Computed values

According to ωB97M-V//ωB97X-D3(BJ), gaseous La(iPr-fmd)2 (name: bis(N,N'-diisopropylformamidinato)lanthanum) has a La 6s character of the added electron's orbital in the geometry-optimised anion of 49 %, a La 5d character of the added electron's orbital in the geometry-optimised anion of 36 %, an added-electron orbital character not attributable to occupied free-atom shells (geometry-optimized anion) of 9 % and an rms radius of the anion orbital holding the extra electron after geometry relaxation of 3.2 angstrom.